First-principles data

- monoclinic yttrium pyrogermanate (P2<sub>1</sub>/c): r²SCAN density 4.72 g/cc, signed distance to the hull of all other phases (positive above) 28 meV atom⁻¹, energy of cohesion 6.09 eV per atom
- orthorhombic GaMg<sub>2</sub>AgS<sub>4</sub> (Pmn2<sub>1</sub>): r²SCAN net magnetic moment μ 0.0 Bohr magnetons per atom
- orthorhombic CuZr<sub>3</sub>C (Cmcm): r²SCAN density 6.75 g/cc, signed distance to the hull of all other phases (positive above) -9 meV atom⁻¹, energy of cohesion 6.24 eV per atom, DOS at E<sub>F</sub> 0.49 per eV per atom
- Sc3Mg2Zr (P4/mmm), (110) surface: r²SCAN surface energy per unit area 1.2 J/m2
- langasite-type calcium gallogermanate, temperature: 300: r²SCAN r2SCAN-BTE phonon thermal conductivity at 300 K, maximised over all directions 1.50 W/(m·K), lattice contribution to the thermal conductivity at 300 K (directional average, single isotope per element, r2SCAN + BTE) 1.24 W/(m·K), four-phonon scattering fraction for heat-carrying modes at 300 K from the Boltzmann transport equation with r2SCAN 24.0 %, phonon MFP at 50% of cumulative κ<sub>L</sub> at 300 K from the Boltzmann transport equation with r2SCAN 1.2 nm, κ<sub>L</sub> along a at 300 K (BTE, r2SCAN) 1.10 W/(m·K), lattice thermal cond. κ<sub>latt</sub> ∥ b (T = 300 K, r2SCAN, Boltzmann eq.) 1.10 W/(m·K)
- tetragonal SnGa<sub>4</sub>Sb<sub>2</sub>Te (I-4): r²SCAN+rVV10 volume 29 Å³ per atom
- rhombohedral IrY<sub>6</sub>O<sub>12</sub> (R-3), (0001) slab: r²SCAN ionization potential (IP) 5.8 eV
- tetragonal TiHf<sub>2</sub>O<sub>6</sub> (P4<sub>2</sub>/mnm): r²SCAN+rVV10 incompressibility 234 GPa
- rhombohedral TiPbS<sub>2</sub> (R-3m), (01-15) slab: r²SCAN surface energy per unit area 0.4 J/m2
- tetragonal Ni<sub>4</sub>NbP<sub>2</sub> (P4<sub>2</sub>/mnm): r²SCAN net magnetic moment μ 0.0 Bohr magnetons per atom
- orthorhombic BaH<sub>2</sub>O (Pnma): r²SCAN volume 14 Å³ per atom
- Th5BS4 (I4/m), (110) surface: r²SCAN surface energy per unit area 1.1 J/m2